DFT results

crystal  space group  method  remark  calculated absorption onset relative to the band gap [eV]  direct-transition absorption onset at α = 10 × 10⁴ cm⁻¹ [eV]  589 nm absorption coefficient due to k-conserving transitions [per μm]  ideal PCE at 0.5 μm absorber thickness (direct transitions only) [%]
CsPbBrCl<sub>2</sub>  P4/mbm  r2SCAN shifted to the HSE06 gap+SOC  -  0.08  2.98  2.8  24.6
RhH<sub>2</sub>Cl<sub>6</sub>  C2/c  r2SCAN+rVV10 shifted to the HSE06 gap  -  0.02  1.64  4.7  31.8
ordered Ba<sub>0.5</sub>Sr<sub>0.5</sub>Te<sub>0.5</sub>Se<sub>0.5</sub>  R3m  r2SCAN+rVV10 shifted to the HSE06 gap  -  0.55  3.17  0.00  3.9
Li<sub>2</sub>TlNpO<sub>6</sub>  R3  r2SCAN shifted to the HSE06 gap+SOC  -  0.30  3.40  0.00  12.1
AgBi<sub>3</sub>O<sub>6</sub>  P2<sub>1</sub>/c  r2SCAN shifted to the HSE06 gap  -  0.08  2.51  0.00  15.3
Cs<sub>2</sub>DyTmSe<sub>4</sub>  P2/m  r2SCAN+rVV10 shifted to the HSE06 gap  4f levels left out  0.75  3.42  0.00  1.8
Li<sub>3</sub>Cd<sub>2</sub>RuO<sub>6</sub>  C2/m  r2SCAN shifted to the HSE06 gap  -  0.13  2.88  0.00  9.7
CuAsP  P21/c  r2SCAN shifted to the HSE06 gap  -  0.25  1.97  13  26.1
Tl<sub>3</sub>YSc<sub>2</sub>Se<sub>6</sub>  C2/m  r2SCAN+rVV10 shifted to the HSE06 gap  -  1.06  2.96  0.18  8.1
Ca4Ti4O11  P1  r2SCAN+U shifted to the HSE06 gap  -  0.51  1.82  10  13.6
stannite-type CuZn<sub>2</sub>GaS<sub>4</sub>  -  r2SCAN shifted to the HSE06 gap  -  0.08  3.75  0.00  8.4
V4O7F5  P1  r2SCAN+U shifted to the HSE06 gap  -  0.04  3.22  0.00  10.2
Pb4SnTeS4  R3m  r2SCAN+rVV10 shifted to the HSE06 gap  -  0.16  1.60  31  18.6
melilite-type Eu<sub>2</sub>MgSi<sub>2</sub>O<sub>7</sub>  -  r2SCAN shifted to the HSE06 gap  -  0.07  3.98  0.00  14.0
β-copper(I) tetraiodomercurate(II)  I-42m  r2SCAN+rVV10 shifted to the HSE06 gap  -  0.01  2.50  5.2  26.7
NaReCl<sub>6</sub>  C2/m  r2SCAN+rVV10 shifted to the HSE06 gap  -  0.01  1.10  1.8  25.6
VPS<sub>4</sub>  P-1  r2SCAN+rVV10 shifted to the HSE06 gap  -  0.27  3.59  0.00  10.1
Ba2FeWO6  R-3m  r2SCAN+U shifted to the HSE06 gap  -  0.07  2.65  0.00  13.5
AuVSe<sub>2</sub>  P6<sub>3</sub>/mmc  r2SCAN shifted to the HSE06 gap  -  0.18  1.65  22  26.9
Rb<sub>4</sub>Tb<sub>3</sub>NpS<sub>8</sub>  R-3m  r2SCAN+rVV10 shifted to the HSE06 gap  4f levels left out  0.05  4.27  3.4  24.2
C<sub>10</sub>H<sub>18</sub>Cl<sub>4</sub>CuN<sub>4</sub>  P-1  r2SCAN+rVV10 shifted to the HSE06 gap  -  0.02  3.74  0.00  7.0
K<sub>2</sub>PuO<sub>4</sub>  I4/mmm  r2SCAN shifted to the HSE06 gap  -  1.38  3.94  0.00  0.3
Ba<sub>3</sub>Al<sub>2</sub>MoO<sub>8</sub>  P-3m1  r2SCAN+U shifted to the HSE06 gap  -  0.26  4.60  1.7  13.5
Ba<sub>2</sub>VSe<sub>3</sub>F<sub>2</sub>  Pnma  r2SCAN shifted to the HSE06 gap  -  0.05  2.77  1.6  13.3